We ran DFT (PBEsol) on Cd3Hg3S2Se4 [P-3m1, No. 164] and found that its near-Fermi-level density of states (DOS, window half-width ≈ 0.4 eV) is 0.349 states/eV per atom.